{"formula": "W3MoZn4Al8", "sg": "P21/m, monoclinic", "xc": "r²SCAN+D4", "density [g/cm³]": 8.06, "energy above competing phases [meV/atom]": 35, "states at Fermi level [per eV per atom]": 0.11}
{"formula": "Na2GeSe3 (010)", "sg": "Cmc21, orthorhombic", "xc": "r²SCAN+rVV10", "surface energy [J/m²]": 0.31}
{"formula": "BeSnAs2", "sg": "Pna21, orthorhombic", "xc": "HSE06", "theoretical least direct gap [eV]": 1.25, "theoretical band gap with spin-orbit coupling [eV]": 1.00}
{"formula": "CaSb2Te4", "sg": "R-3m", "case": "temperature: 300, doping: 20", "xc": "a constant relaxation time in r²SCAN with spin-orbit coupling", "Seebeck coefficient with 10²⁰ electrons per cm³ at 300 K from the bands alone [μV/K]": -54, "Seebeck coefficient with 10²⁰ holes per cm³ at 300 K from the bands alone [μV/K]": 81}